Simulation summary

Ba2OTe (space group P4/nmm) by HSE06 → calculated maximum gap around the Fermi energy 2.661 eV, calculated HOMO-LUMO energy gap ΔEHL 2.661 eV; vs observed: optical gap 3.0 eV (approximate value)
SbBO₃, titanium-on-antimony substitution in a sheet, 1 out of 6 by HISS → calculated maximum gap around the Fermi energy 4.655 eV, calculated HOMO-LUMO energy gap ΔEHL 4.655 eV, total spin magnetic moment of the cell 1 μB, maximum spin magnetic moment on a single atom 0.694 μB
Cd₂HgO₃ (space group Cm), neutral cadmium self-interstitial, supercell size: 30 atoms by HSE06 → calculated maximum gap around the Fermi energy 1.279 eV, calculated HOMO-LUMO energy gap ΔEHL 1.279 eV
MgLa2SiO6 (space group R-3), Sb substituting for Si, 1 in 4 by r2SCAN+rVV10 → calculated maximum gap around the Fermi energy 4.476 eV, calculated HOMO-LUMO energy gap ΔEHL 0.000 eV
w-boron nitride, iron-on-boron substitution, 1 out of 36 by BEEF-vdW (remark: doubtful) → calculated maximum gap around the Fermi energy 2.639 eV; vs observed: undoped BN (hexagonal, P63/mmc): band gap 6.0 eV